Computed values

Calculations on an O atom (bonded to 2 Al at 1.83 to 2.03 Å and 2 Zn at 1.96 to 2.00 Å; bonded to the added Al; 0.6 Å into the amorphous InGaZn4O7 from the interface) at Al on Zn's site with added H (charge +2; 2.2 Å into the amorphous InGaZn4O7 from the interface) in a stack of amorphous Al2O3 on amorphous InGaZn4O7 with HSE06 (remark: one small model of the interface; includes a wider rearrangement of the stack) yield an O IAO charge (ground state) of -1.05 e. Calculations on the reaction Mo(acac)3* + O* → Mo(acac)2* + CH3C(O)2CHC(CH3)O* on Mo(110) (acac: acetylacetonate) with r2SCAN+rVV10//rev-vdW-DF2 (remark: this method puts whole depositions too far uphill) yield a ΔE_rxn (species adsorbed separately) of 0.26 eV. With PBE0-D3(BJ)//ωB97X-D3(BJ), we obtain for the gas-phase dissociative ionization e⁻ + 4-FC6H4NH2 → C6H4F (SMILES Fc1cc[c]cc1) + NH2⁺ + 2 e⁻ (parent molecule: 4-fluoroaniline) a thermochemical threshold at 0 K of 15.48 eV. With r2SCAN, we obtain for an O atom (bonded to 3 Ga and 1 Zn; 3.54 Å from the defect) at interstitial H (charge -1; as H on metal; nearest metals Ga at 1.7 Å, Zn at 1.7 Å, Ga at 2.5 Å, Zn at 2.7 Å and Ga at 3.0 Å) in amorphous 1:2:1 indium-gallium-zinc oxide (remark: not checked against measurements; a learned potential made the glass; usually not the lowest form at this charge; includes a lasting rearrangement of the glass; without the cell's charged background, about 0.2 eV higher per unit of positive charge; with the core hole its sign may differ) an initial-state O 1s core-level shift (CLS) from the mean O binding energy in the defect-free film of 0.05 eV and an initial-state O 1s core-level binding energy shift relative to the same atom in the defect-free structure of 0.10 eV. Calculations on a Ga atom (bonded to 4 O; 3.06 Å from the defect) at interstitial H (charge -1; as H on metal; nearest metals In at 1.9 Å, In at 2.1 Å, Ga at 3.1 Å, Zn at 3.3 Å and Zn at 3.5 Å) in low-density a-InGaZnO4 model with ρ = 5.24 g·cm⁻³ with LAK on r2SCAN geometries (remark: such values missed their lab check; a learned potential made the glass; usually not the lowest form at this charge; the sign means little, as η is near 1) yield a C_Q(⁷¹Ga) of -11.6 MHz. With ωB97M-V//ωB97X-D3(BJ), we obtain for the gas-phase dissociation W(CO)4(SMe2) → W(CO)3(SMe2) + CO (remark: not checked against measurements) a dissociation energy at 0 K of 1.89 eV. With r2SCAN+rVV10//rev-vdW-DF2, we obtain for atomic Si adsorbed on Si-terminated Mo5Si3(110) (1.01 nm² of surface per periodic cell) (remark: not checked against measurements) a mean formation energy per adsorbate at 17.9 per nm², against SiH4(g) and H2(g) of 0.01 eV. With r2SCAN+rVV10, we obtain for the P21/c phase of ZrO2 (epitaxial constraint: polar phase (001), biaxial strain -1%, orientation chosen by lowest energy for this phase) (remark: not checked against measurements) a minimum pseudocubic lattice parameter of 5.010 Å, a b_pc (a_pc ≤ b_pc ≤ c_pc) of 5.218 Å and a long-axis lattice parameter of the pseudocubic cell of 5.313 Å. With r2SCAN+rVV10, we obtain for a surface Si atom (bonded to Si and 2 Ge, and to I of the adsorbate; 0.6 Å below the adsorbate-free surface's top heavy atom) beside reacted SiH2I2 (split into H2ISi (on Ge and Si) and I (on Si)) on bare Si0.5Ge0.5(100), with buckled dimers (p(2×2)) (coverage 0.82 per nm²) (remark: one random arrangement of the alloy; other products may be lower) an internuclear distance of the silicon-silicon bond of 2.34 Å, a shortest Si–Ge bond length of 2.41 Å, a Si-Ge bond length (max) of 2.50 Å and a surface–adsorbate Si–I bond length of 2.77 Å. With ωB97M-V//r2SCAN+rVV10, we obtain for the reaction N-H* + PCl3 → N-PCl2* + HCl on amorphous Si3N4 with 4.3 NH2 and 4.3 NH per nm² (1.16 nm² cell) (remark: r2SCAN+rVV10 missed its lab check on barriers; its edge-sharing tetrahedra may be unusually reactive; one patch of a glass that a learned potential made; the adsorbed molecule has a nearly broken bond; the slab has a lower form) a ΔE‡ (from the adsorbed state) of 0.56 eV. Calculations on a free-standing (110) film of 6 cation layers cut from tetragonal (P42/nmc) Hf0.5Zr0.5O2 (indexed on a 3.6 × 3.6 × 5.2 Å cell, Hf and Zr in alternate planes, with 2 H2O taken up on each face per 26 Å² cell) with LDA on r2SCAN+rVV10 geometries (remark: not checked against measurements; it may have no barrier to the lower form; sensitive to the arrangement of H; only metastable) yield a vacuum-level difference ΔE_vac between the two sides (absolute value) of 0.01 eV. With rev-vdW-DF2, we obtain for Al–H bond scission of AlH* to Al* + H* over Ir(111) (remark: an earlier saddle may be higher) a length of the breaking Al-H bond in the transition state of 2.77 Å, a transition-state imaginary-mode wavenumber with immobile slab atoms, sign dropped of 383 cm⁻¹, a q_ads(TS), net Bader charge of 1.30 e and a ΔE_ZPE‡ for the forward reaction of -0.03 eV. With LAK ΔSCF on r2SCAN geometries, we obtain for an O atom (bonded to 2 Hf at 2.05 to 2.12 Å and 2 Ta at 2.27 to 2.49 Å; 1.8 Å into the monoclinic HfO2(001) from the electrode's outer plane) in a stack of monoclinic HfO2(001) film with TaN(001) top and bottom electrodes (remark: atoms' shifts narrowly missed their lab check; one small model of the interface; the stack has a lower, rebuilt form; the oxide's binding energies are probably too high) an O 1s BE (vs. E_F, calibrated to one measured line) of 531.42 eV. With PBEsol, we obtain for Pca2₁ HfO2 with Sc on 6.25% and Nb on 6.25% of the cation sites (stress-free, one SQS (Hf28Sc2Nb2O64), homogeneous switching, polar layers become spacers and spacers become polar) (remark: not checked against measurements; another path to the same state is lower) an energy barrier for polarization reversal of 81.9 meV per formula unit. Calculations on a Zn atom (bonded to 5 O; 2.99 Å from the defect) at interstitial H (charge -1; as a hydroxyl; nearest metals Zn at 2.5 Å, In at 2.5 Å, Zn at 2.6 Å, Zn at 2.6 Å and In at 2.7 Å) in amorphous In-Ga-Zn oxide (In:Ga:Zn = 1:1:4) with r2SCAN (remark: not checked against measurements; a learned potential made the glass; it may ionize in a larger cell; metals trap two of the electrons, and in HSE06 such forms are almost never as stable as charge +1; includes a lasting rearrangement of the glass; without the cell's charged background, about 0.2 eV higher per unit of positive charge; with the core hole its sign may differ) yield an initial-state Zn 1s core-level shift (CLS) from the mean Zn binding energy in the defect-free film of 0.03 eV and an initial-state Zn 1s core-level binding energy shift relative to the same atom in the defect-free structure of 0.15 eV. With r2SCAN molecular dynamics, we obtain for one impact of a neutral 15 eV He atom on bare W(100) (incident along the normal, on a line that passes 0.55 Å from W at the top and 1.49 Å from W 1.5 Å below the top, slab at 0 K, depths below the host's highest atom, negative above it) (remark: one trajectory, not a mean) a depth of the projectile at t = 0.5 fs of -3.47 Å, a depth of the projectile at t = 2.9 fs of -2.82 Å, a depth of the projectile at t = 5.3 fs of -2.17 Å, a depth of the projectile at t = 7.8 fs of -1.52 Å, a depth of the projectile at t = 11 fs of -0.92 Å and a depth of the projectile at t = 11.5 fs of -0.92 Å. Calculations on the initial uptake of tricarbonyl(trimethylenemethane)ruthenium after the inhibitor (dimethylamino)trimethylsilane (100 Pa; a full layer wherever it stays) on bare W(110) versus amorphous SiO2 with 4.1 OH per nm² (precursor at 10 Pa) with transition-state theory on rev-vdW-DF2//r2SCAN+rVV10 (no better than guessing on published processes) (remark: this method missed its lab check on sticking probabilities; first steps on ideal surfaces, not a film's selectivity; one patch of a glass that a learned potential made; the limits are for a further step that takes 1 s or no time; the reference surface relaxed to a lower form; the slab has a lower form; this approach missed its lab check on selectivity; uptake on SiO2 is rough; uptake on W(110) is rough) yield a lower limit of log10 r_uptake(W(110)) − log10 r_uptake(SiO2) at 150 °C of 22.9, a lower limit of log10 r_uptake(W(110)) − log10 r_uptake(SiO2) at 250 °C of 18.2, an upper limit of log10 of the uptake rate on W(110) over that on SiO2 at 150 °C of 28.1 and an upper limit of log10 of the uptake rate on W(110) over that on SiO2 at 250 °C of 23.7. With ωB97M-V//ωB97X-D3(BJ), we obtain for the product complex of the gas-phase reaction Hf(CH3)2Cp2 + HOSiH2OSiH2OH → Hf(OSiH2OSiH2OH)(CH3)2Cp + CpH (singlet; second reactant: a molecular model of a pair of neighbouring silanols; surface modeled: silica) (remark: not checked against measurements) an enthalpy change from the free reactants at 298 K of -53.1 kJ mol⁻¹. With LAK on r2SCAN geometries, we obtain for an O atom (bonded to 1 In, 1 Ga and 1 Zn; 2.73 Å from the defect) at an O vacancy holding one H (charge -1; as H on metal; the missing O was bonded to 1 In, 1 Ga and 1 Zn; nearest metals Zn at 1.5 Å, Ga at 1.6 Å, In at 2.4 Å, Ga at 3.1 Å and Zn at 3.3 Å) in amorphous 1:3:2 indium-gallium-zinc oxide (remark: such values missed their lab check; a learned potential made the glass; the structure isn't a minimum in HSE06; metals trap two of the electrons, and in HSE06 such forms are almost never as stable as charge +1) an oxygen-17 quadrupolar coupling C_Q of 3.67 MHz. Calculations on the gas-phase dissociation AlF3(SMe2) → AlF2(SMe2) + F with r2SCAN-D4//ωB97X-D3(BJ) (remark: not checked against measurements) yield a dissociation energy at 0 K of 6.88 eV. Calculations on the aqueous conversion of [Ti(C6H4O2)2(H2O)2] (distorted octahedral, singlet, ligand bound by 4 phenolic O) to [Ti(C6H4O2)(C6H5O2)(OH)(H2O)2] (octahedral, singlet, ligand bound by 3 phenolic O, protonated at phenolic O) (balanced by liquid water; ligand, in any protonation state: catecholate) with PBE0-D3(BJ)/SMD//B3LYP-D4 with no outer waters (remark: not checked against measurements) yield a standard Gibbs energy difference (products − reactants) at 25 °C of 11.5 kJ mol⁻¹. With ωB97M-V//ωB97X-D3(BJ), we obtain for the gas-phase dissociation SnH2(NMe2)2⁻ → SnH(NMe2)2⁻ + H (remark: not checked against measurements; the ion is at best metastable) a reaction energy for dissociation at 0 K of 0.90 eV. Calculations on the bond scission of adsorbed CH2OH that gives HCHO* and H* on ruthenium (10-11) with rev-vdW-DF2 (remark: this method missed its lab check) yield a reaction barrier measured from the adsorbed reactant of 0.61 eV. Calculations on the band of the Si-O stretch of OH bonded to Hf and Si (mixed with the motion of the slab's own bonds; one mode per cell) at the reacting site after the step Hf-O-H* + SiH3(NiPr2) → Hf-O-SiH3* + HNiPr2 (earlier: HfCl4 binds at O-H and loses Cl as HCl, then H2O replaces the grafted group's Cl with OH, releasing HCl (three times)) on α-cristobalite SiO2(101) with a single-silanol density of 4.9 nm⁻² (cell covering 1.6 square nanometres) with rev-vdW-DF2 (remark: such values missed their lab check in r2SCAN+rVV10; the product may have lower forms) yield a harmonic vibrational frequency of 822 cm⁻¹.